DFT results

Calculations on Zn4S3O (P3m1) (+2% biaxial strain in the (0001) plane, other dimensions held) with hybrid DFT (HSE06) (remark: doubtful: it includes the strain energy of another functional's geometry) yield an E$_{strain}$ of -5.433 meV/atom. With WC, we obtain for γ′-Fe$_{4}$C (biaxial ε$_{∥}$ = +3%, (001) plane) (remark: doubtful: it includes the strain energy of another functional's geometry) an E$_{strain}$ of 35.14 meV/atom. With DFT-PBE, we obtain for Hf$_{4}$SnGeSi$_{2}$O$_{16}$ (P$\bar{4}$m2) (biaxial ε$_{∥}$ = +0.75%, (001) plane) an E$_{strain}$ of 1.210 meV/atom and an average in-plane stress (tensile positive) of 2.455 GPa. With CHGNet 0.3.0+D3(BJ) (machine-learned potential), we obtain for Al$_{4}$SbAs$_{3}$ (P$\bar{4}$3m) (+3% axial strain in the [001] direction) an E$_{strain}$ of 0.401 meV/atom and a uniaxial tensile stress (negative in compression) of 0.233 GPa. With rigid-ion Morse (force field), we obtain for SrTiO$_{3}$ (Imma) (biaxial ε$_{∥}$ = -1.6%, (001) plane) (remark: doubtful) an E$_{strain}$ of 7.077 meV/atom and an average in-plane stress (tensile positive) of -6.020 GPa. With MACE-MPA-0+D3(BJ) (machine-learned potential), we obtain for CdI2-type SnSe$_{2}$ (+0.5% axial strain in the [11$\bar{2}$0] direction) an E$_{strain}$ of 0.154 meV/atom and a uniaxial tensile stress (negative in compression) of 0.382 GPa. Calculations on Sr$_{2}$ZrTiO$_{6}$ (I4/m) (biaxial ε$_{∥}$ = +1.5%, (110) plane) with rigid-ion Morse (force field) yield an E$_{strain}$ of 5.456 meV/atom and an average in-plane stress (tensile positive) of 4.313 GPa. With DFT-PBEsol, we obtain for Mg2ZnO3 (C2/m) (-3% biaxial strain in the (001) plane, other dimensions held) an E$_{strain}$ of 24.24 meV/atom and an average in-plane stress (tensile positive) of -14.32 GPa. With DFT-PBEsol, we obtain for y-Y$_{2}$Si$_{2}$O$_{7}$ (-2% axial strain in the [100] direction) an E$_{strain}$ of 1.726 meV/atom and a uniaxial tensile stress (negative in compression) of -2.077 GPa. Calculations on TiMoN$_{2}$ (P$\bar{3}$m1) (biaxial ε$_{∥}$ = +1%, (0001) plane) with PET-OMat-S (machine-learned potential) yield an E$_{strain}$ of 2.836 meV/atom and an average in-plane stress (tensile positive) of 4.488 GPa. Calculations on GaAlP2 (P-4m2) (-0.75% uniaxial strain along [100]) with GFN1-xTB (tight binding) yield an E$_{strain}$ of 0.403 meV/atom and a uniaxial tensile stress (negative in compression) of -0.786 GPa. With PBE+D3(BJ), we obtain for In$_{4}$Te$_{2}$SeS (P3m1) (+0.5% axial strain in the [11$\bar{2}$0] direction) an E$_{strain}$ of 0.066 meV/atom and a uniaxial tensile stress (negative in compression) of 0.234 GPa. Calculations on MnCo (P$\bar{6}$m2) (+3% uniaxial deformation along [0001], cell otherwise fixed) with PET-MAD-S 1.6 (machine-learned potential) yield an E$_{strain}$ of 12.79 meV/atom and a uniaxial tensile stress (negative in compression) of 13.55 GPa. Calculations on CoNi$_{3}$Si$_{8}$ (Cmmm) (-1% axial strain in the [001] direction) with CHGNet 0.3.0 (machine-learned potential) yield an E$_{strain}$ of 0.213 meV/atom and a uniaxial tensile stress (negative in compression) of -0.360 GPa. With r²SCAN+D3(BJ), we obtain for wurtzite MgTe (biaxial ε$_{∥}$ = +1.2%, (0001) plane) an E$_{strain}$ of 1.965 meV/atom and an average in-plane stress (tensile positive) of 0.803 GPa. Calculations on monoclinic AlNbO$_{4}$ (C2/m) (+0.5% axial strain in the [100] direction) with DFT-PBE yield an E$_{strain}$ of 0.172 meV/atom and a uniaxial tensile stress (negative in compression) of 1.029 GPa.